Compound & Case & Method & Remark & Thermochemical onset at 0 K [eV] \\
\hline
fragmentation of an isolated WF$_4$(OH) molecule into WF$_4$⁻ and OH upon electron attachment & - & B2GP-PLYP-D3(BJ)//ωB97X-D3(BJ) & not checked against measurements & 2.01 \\
electron-attachment-induced cleavage of vapor-phase HCO into neutral CH and the atomic oxygen anion & - & CCSD(T)//ωB97X-D3(BJ) & not checked against measurements & 6.77 \\
the gas-phase dissociative ionization e⁻ + GeMe3(CH2Ph) → GeMe3 + CH2Ph⁺ + 2 e⁻ & - & PBE0-D3(BJ)//ωB97X-D3(BJ) & not checked against measurements & 10.14 \\
gas-phase dissociative electron attachment e⁻ + SnEt2Cl2 → SnEt2Cl⁻ + Cl & - & r2SCAN-D4//ωB97X-D3(BJ) & not checked against measurements & 1.81 \\
dissociative electron capture by gaseous V(O)H to give VH⁻ and atomic oxygen & - & r2SCAN-D4//ωB97X-D3(BJ) & not checked against measurements & 6.02 \\
gas-phase ion-pair formation e⁻ + Mo(MeCp) → Mo⁺ + MeCp⁻ + e⁻ & - & CCSD(T)//ωB97X-D3(BJ) & not checked against measurements & 7.70 \\
dissociative electron attachment to gas-phase AlCl2Br yielding Cl⁻ and AlClBr & - & CCSD(T)//ωB97X-D3(BJ) & not checked against measurements & 1.41 \\
gas-phase ion-pair formation e⁻ + NiCl2(py) → NiCl(py)⁺ + Cl⁻ + e⁻ & py: pyridine & r2SCAN-D4//ωB97X-D3(BJ) & not checked against measurements & 7.18 \\
gas-phase dissociative ionization e⁻ + AsHMe2 → AsHMe + CH3⁺ + 2 e⁻ & - & CCSD(T)//ωB97X-D3(BJ) & not checked against measurements & 12.49 \\
dissociative ionization of gaseous CH$_2$FI into CH$_2$F + I⁺ + 2 e⁻ by electron impact & - & CCSD(T)//ωB97X-D3(BJ) & - & 12.48 \\
gas-phase dissociative ionization e⁻ + InMe(iBu) → In(iBu) + CH3⁺ + 2 e⁻ & - & ωB97M-V//ωB97X-D3(BJ) & not checked against measurements & 10.92 \\
the gas-phase dissociative electron attachment e⁻ + SiMe2Cl2 → SiMeCl2⁻ + CH3 & - & ωB97M-V//ωB97X-D3(BJ) & not checked against measurements & 1.77 \\